First-principles data

1. amorphous SiO2 bearing 4.1 OH groups per square nanometer, B atom (in BH2; bonded to 2 H, and to O of the surface) of reacted BH3 (split into BH2 (on O) and H (on Si)), coverage 0.69 per nm²: PBEsol ΔSCF on r²SCAN+rVV10 geometries (remark: not checked against measurements; one small patch, and a learned potential made the glass; the surface is metastable, as it has a lower form; other products may be lower) core-level B 1s binding-energy shift (relative to B bonded to 3 H in gaseous BH3) -0.89 eV
2. clean Ir(111), B atom (in BCl2; bonded to 2 Cl, and to Ir of the surface) of reacted BCl3 (split into BCl2 (on Ir) and Cl (on Ir)), coverage 0.98 per nm²: PBEsol ΔSCF on r²SCAN+rVV10 geometries (remark: not checked against measurements; other products may be lower) core-level B 1s binding-energy shift (relative to B bonded to 3 Cl in gaseous BCl3, after adding the adsorbate-free surface's work function) -3.61 eV
3. bare (001) surface of C54-TiSi2, B atom (in B2H6; bonded to 3 H, and to Si and Ti of the surface) of reacted B2H6 (rearranged), coverage 0.64 per nm²: RPBE ΔSCF on r²SCAN+rVV10 geometries (remark: not checked against measurements; the thin slab distorts; the surface is metastable, as it has a lower form; other products may be lower) core-level B 1s binding-energy shift (relative to B bonded to 4 H and B in gaseous B2H6, after adding the adsorbate-free surface's work function) -4.27 eV
4. bare, distorted (100) surface of cubic TaN, B atom (in B2H6; bonded to 3 H, and to N and Ta of the surface) of reacted B2H6 (rearranged), coverage 0.65 per nm²: PBEsol ΔSCF on r²SCAN+rVV10 geometries (remark: not checked against measurements; the thin slab distorts; the surface is metastable, as it has a lower form; the slab is probably too thin, so it may be 0.4 eV off; other products may be lower) core-level B 1s binding-energy shift (relative to B bonded to 4 H and B in gaseous B2H6, after adding the adsorbate-free surface's work function) -2.72 eV
5. 4H-silicon carbide, V_{C}–B_{C} center, 4H polytype, charge +1, on the C site with 4 Si at 1.89 Å, atom: B with 4 Si at 1.87 to 1.95 Å, part of the defect: HSE06 ΔSCF on r²SCAN geometries (remark: such values missed their lab check, which had only other elements) core-level B 1s binding-energy shift (relative to B on Si's site at charge -1) -2.85 eV
6. bare Rh(111), B atom (in B2H5; bonded to 3 H and B, and to 2 Rh of the surface; one of 2 alike) of reacted B2H6 (split into B2H5 (on Rh) and H (on Rh)), coverage 1.01 per nm²: PBEsol ΔSCF on r²SCAN+rVV10 geometries (remark: not checked against measurements; other products may be lower) core-level B 1s binding-energy shift (relative to B bonded to 4 H and B in gaseous B2H6, after adding the adsorbate-free surface's work function) -2.53 eV
7. clean Cu(111), B atom (bonded to 2 Cl, and to 2 Cu of the surface) of intact adsorbed BCl2, coverage 1.14 per nm²: RPBE ΔSCF on r²SCAN+rVV10 geometries (remark: not checked against measurements) core-level B 1s binding-energy shift (relative to B bonded to 3 Cl in gaseous BCl3, after adding the adsorbate-free surface's work function) -4.88 eV
8. clean Co(0001), B atom (in B2H5; bonded to 3 H and B, and to 3 Co of the surface; one of 2 alike) of reacted B2H6 (split into B2H5 (on Co) and H (on Co)), coverage 1.19 per nm²: PBEsol ΔSCF on r²SCAN+rVV10 geometries (remark: not checked against measurements; other products may be lower) core-level B 1s binding-energy shift (relative to B bonded to 4 H and B in gaseous B2H6, after adding the adsorbate-free surface's work function) -3.01 eV
9. clean (100) surface of germanium with p(2×2) ordering of buckled dimers, B atom (in BCl2; bonded to 2 Cl, and to Ge of the surface) of reacted BCl3 (split into BCl2 (on Ge) and Cl (on Ge)), coverage 0.78 per nm²: PBEsol ΔSCF on r²SCAN+rVV10 geometries (remark: not checked against measurements; other products may be lower; less sure, as electrons probably drifted into a level that the hole pulls down) core-level B 1s binding-energy shift (relative to B bonded to 3 Cl in gaseous BCl3) -3.94 eV
10. hydroxylated m-HfO2(-111) with terminal and bridging OH coverages of 2.3 and 2.3 nm⁻², B atom (bonded to 3 Cl, and to O of the surface) of intact adsorbed BCl3, coverage 0.76 per nm²: HSE06 ΔSCF on r²SCAN+rVV10 geometries (remark: not checked against measurements; a bond of the surface opens) core-level B 1s binding-energy shift (relative to B bonded to 3 Cl in gaseous BCl3) -2.14 eV
11. Ru(0001), with a quarter layer of O in hcp hollows (2×2), B atom (in B2H5; bonded to 3 H and B, and to 2 Ru of the surface; one of 2 alike) of reacted B2H6 (split into B2H5 (on Ru) and H (on Ru)), coverage 0.99 per nm²: RPBE ΔSCF on r²SCAN+rVV10 geometries (remark: not checked against measurements; other products may be lower) core-level B 1s binding-energy shift (relative to B bonded to 4 H and B in gaseous B2H6, after adding the adsorbate-free surface's work function) -3.00 eV
12. amorphous Al2O3 with 7.2 F per nm², B atom (bonded to 3 F, and to O of the surface) of intact adsorbed BF3, coverage 0.90 per nm²: PBEsol ΔSCF on r²SCAN+rVV10 geometries (remark: not checked against measurements; one small patch, and a learned potential made the glass; the surface is metastable, as it has a lower form; a bond of the surface opens) core-level B 1s binding-energy shift (relative to B bonded to 3 F in gaseous BF3) -1.73 eV
13. C (Fd-3m), B on C's site next to interstitial H, charge 0, atom: B with 1 H at 1.19 Å and 4 C at 1.53 to 1.87 Å, part of the defect: r²SCAN ΔSCF (remark: such values missed their lab check, which had only other elements) core-level B 1s binding-energy shift (relative to B on C's site at charge -1) 2.75 eV, initial-state part of the B 1s shift (relative to B on C's site at charge -1) 2.78 eV, final-state (screening) part of the B 1s shift (relative to B on C's site at charge -1) -0.03 eV
14. bare Pnma-NiSi(010) (shortest cell edge along b), B atom (bonded to 3 Cl, and to Si of the surface) of intact adsorbed BCl3, coverage 0.89 per nm²: RPBE ΔSCF on r²SCAN+rVV10 geometries (remark: not checked against measurements; the thin slab distorts; the surface is metastable, as it has a lower form; at best metastable, as a reacted form is lower) core-level B 1s binding-energy shift (relative to B bonded to 3 Cl in gaseous BCl3, after adding the adsorbate-free surface's work function) -3.91 eV
15. adsorbate-free CoSi2(111) cut to expose an intact Si-Co-Si sandwich layer, B atom (in BCl2; bonded to 2 Cl, and to Co of the surface) of reacted BCl3 (split into BCl2 (on Co and Si) and Cl (on Co and Si)), coverage 0.91 per nm²: PBEsol ΔSCF on r²SCAN+rVV10 geometries (remark: not checked against measurements; other products may be lower) core-level B 1s binding-energy shift (relative to B bonded to 3 Cl in gaseous BCl3, after adding the adsorbate-free surface's work function) -3.94 eV
16. beta-Si3N4 (P63/m), B on Si's site next to O on N's site, charge 0, on the N site with 3 Si at 1.73 Å, atom: B with 3 N at 1.47 to 1.51 Å, part of the defect: PBEsol ΔSCF on r²SCAN geometries (remark: such values missed their lab check, which had only other elements) core-level B 1s binding-energy shift (relative to B on Si's site at charge -1) 0.49 eV